{"compound": "TiNb2N3", "space_group": "P6_3/mmc, No. 194", "method": "PBEsol", "minimum optical phonon frequency ω_min at the Γ point (imaginary modes negative) [cm⁻¹]": 72.31, "phonon-limited basal-plane resistivity at 300 K [micro-ohm cm]": 25.93, "phonon-limited resistivity along the c axis at 300 K [micro-ohm cm]": 24.15, "EPC constant λ": 0.313, "conduction-electron mean free path at 300 K [nm]": 7.428}
{"compound": "MgGa2SiN4", "space_group": "I-42m, No. 121", "method": "PBEsol", "minimum optical phonon frequency ω_min at the Γ point (imaginary modes negative) [cm⁻¹]": 205.7, "average ε∞": 5.176, "polarization-averaged long-wavelength refractive index": 2.275, "birefringence Δn (ne − no)": 0.019}
{"compound": "S (elemental sulfur)", "space_group": "Cmme, No. 67", "system": "external pressure of 0.5 GPa", "method": "LDA", "minimum optical phonon frequency ω_min at the Γ point (imaginary modes negative) [cm⁻¹]": 83.94}
{"compound": "FrCs3I4", "space_group": "Cmmm, No. 65", "method": "HSE06", "minimum optical phonon frequency ω_min at the Γ point (imaginary modes negative) [cm⁻¹]": 19.72}